Computed values

At the r2SCAN level, Pb incorporated on the Co sublattice (Pb_Co) in KCoO2 [Cmme] (site fraction 1/8) shows a net spin magnetization integrated over the cell of 3 Bohr magnetons and a maximum site-projected spin moment of 2.572 Bohr magnetons.

At the PBE level, P substituting for S (site 6 of 6) in Cd2ZnS3 [P3m1] (5.56% P) (remark: doubtful: the moment doesn't fit the electron count, so bands are partly filled on this k-mesh) shows a net spin magnetization integrated over the cell of 0.556 Bohr magnetons and a maximum site-projected spin moment of 0.105 Bohr magnetons.

At the PBE level, In incorporated on the Si sublattice (In_Si) (site 2 of 3) in GeSi3C4 [P3m1] (16.7% In substitution) (remark: doubtful) shows a net spin magnetization integrated over the cell of 0.209 Bohr magnetons and a maximum site-projected spin moment of 0.099 Bohr magnetons.

At the r2SCAN level, Li incorporated on the Be sublattice (Li_Be) in alpha-quartz beryllium difluoride (16.7% Li substitution) shows a net spin magnetization integrated over the cell of 1 Bohr magnetons and a maximum site-projected spin moment of 0.224 Bohr magnetons.

According to LDA+U, S incorporated on the Cl sublattice (S_Cl) in a sheet of V2Cl3Br3 (16.7% S substitution) has a net spin magnetization integrated over the cell of 7 Bohr magnetons and a maximum site-projected spin moment of 1.935 Bohr magnetons.

According to r2SCAN, Cd incorporated on the Ga sublattice (Cd_Ga) in In2GaAlN4 [I-4] (site fraction 1/4) (remark: doubtful) has a net spin magnetization integrated over the cell of 0.335 Bohr magnetons and a maximum site-projected spin moment of 0.068 Bohr magnetons.

At the PBE level, neutral interstitial Zn (Zn_i) in Ni3Zn2O8 [P63mc] (26 atoms per supercell) shows a net spin magnetization integrated over the cell of 1.964 Bohr magnetons and a maximum site-projected spin moment of 0.411 Bohr magnetons.

At the optB86b-vdW level, N substituting for O (next to 1 Ge and 2 Si) in GeSiO4 [Cmmm] (1 in 16) (remark: doubtful) shows a net spin magnetization integrated over the cell of 1 Bohr magnetons and a maximum site-projected spin moment of 0.555 Bohr magnetons.

According to PBEsol+D3, a neutral N vacancy (V_N) (site 1 of 4) in alpha-trisilicon tetranitride [P31c] (28 atoms per supercell) has a net spin magnetization integrated over the cell of 1 Bohr magnetons and a maximum site-projected spin moment of 0.344 Bohr magnetons.

At the PBE level, a neutral Al-on-As antisite (Al_As) (site 2 of 4) in AlGa5As6 [Cm] (36 atoms per supercell) (remark: doubtful) shows a net spin magnetization integrated over the cell of 0.216 Bohr magnetons and a maximum site-projected spin moment of 0.017 Bohr magnetons.

According to HSE06, Ag substituting for Cd in MgCdSSe [P3m1] (1 in 9) (remark: doubtful) has a net spin magnetization integrated over the cell of 1 Bohr magnetons and a maximum site-projected spin moment of 0.245 Bohr magnetons.

At the r2SCAN level, Hf substituting for Y in Y2CaSe4 [I41/amd] (1 in 8) (remark: doubtful: the moment doesn't fit the electron count, so bands are partly filled on this k-mesh) shows a net spin magnetization integrated over the cell of 0.667 Bohr magnetons and a maximum site-projected spin moment of 0.247 Bohr magnetons.

At the PBEsol level, a neutral Y vacancy (V_Y) in YSc4N5 [I4/m] (40 atoms per supercell) (remark: doubtful) shows a net spin magnetization integrated over the cell of 0.253 Bohr magnetons and a maximum site-projected spin moment of 0.031 Bohr magnetons.

At the PBE level, neutral interstitial Sb (Sb_i) in Na3Sb (trisodium antimonide) [Cmcm] ((11-20)-oriented, in-plane biaxial strain of -1.2%, supercell size 32 atoms) (remark: doubtful) shows a net spin magnetization integrated over the cell of 0.250 Bohr magnetons and a maximum site-projected spin moment of 0.127 Bohr magnetons.

According to r2SCAN, a neutral Mo vacancy (V_Mo) in 3R-molybdenum(IV) telluride (36 atoms per supercell) has a net spin magnetization integrated over the cell of 2 Bohr magnetons and a maximum site-projected spin moment of 0.382 Bohr magnetons.

At the PBEsol level, Cu substituting for Zn (4-fold site) in Co3Zn2O8 [P63mc] (1 in 4) shows a net spin magnetization integrated over the cell of 7 Bohr magnetons and a maximum site-projected spin moment of 0.660 Bohr magnetons.

According to WC, W incorporated on the Nb sublattice (W_Nb) in TiNbCo4 [F-43m] (site fraction 1/4) (remark: doubtful) has a net spin magnetization integrated over the cell of 5.671 Bohr magnetons.

At the PBE level, neutral H in an interstitial position (H_i) in NiO (nickelous oxide) [R-3m] (28 atoms per supercell) (remark: doubtful: the moment doesn't fit the electron count, so bands are partly filled on this k-mesh) shows a net spin magnetization integrated over the cell of 0.558 Bohr magnetons and a maximum site-projected spin moment of 1.333 Bohr magnetons.

At the PBE+D3(BJ) level, Cl incorporated on the Se sublattice (Cl_Se) (site 2 of 2) in In4TeSe2S [P3m1] (site fraction 1/8) (remark: doubtful: the moment doesn't fit the electron count, so bands are partly filled on this k-mesh) shows a net spin magnetization integrated over the cell of 0.556 Bohr magnetons and a maximum site-projected spin moment of 0.043 Bohr magnetons.

According to BLYP+D3(BJ), Al incorporated on the Si sublattice (Al_Si) (site 1 of 3) in Si3GeO8 [P1] (site fraction 1/6) has a net spin magnetization integrated over the cell of 1 Bohr magnetons and a maximum site-projected spin moment of 0.207 Bohr magnetons.

At the PBE level, a neutral Ba vacancy (V_Ba) in rock-salt barium monotelluride (32 atoms per supercell) (remark: doubtful) shows a net spin magnetization integrated over the cell of 0.239 Bohr magnetons and a maximum site-projected spin moment of 0.034 Bohr magnetons.

At the PBEsol level, C incorporated on the N sublattice (C_N) (site 1 of 3) in SrSi6N8 [Imm2] (12.5% C substitution) shows a net spin magnetization integrated over the cell of 1 Bohr magnetons and a maximum site-projected spin moment of 0.327 Bohr magnetons.

At the PBEsol level, C incorporated on the N sublattice (C_N) (site 1 of 3) in Ga5AlN6 [P31m] (5.56% C substitution) (remark: doubtful: the moment doesn't fit the electron count, so bands are partly filled on this k-mesh) shows a net spin magnetization integrated over the cell of 0.850 Bohr magnetons and a maximum site-projected spin moment of 0.169 Bohr magnetons.

At the PBE level, a neutral Al-on-As antisite (Al_As) in zinc-blende aluminium arsenide (54 atoms per supercell) shows a net spin magnetization integrated over the cell of 2 Bohr magnetons and a maximum site-projected spin moment of 0.190 Bohr magnetons.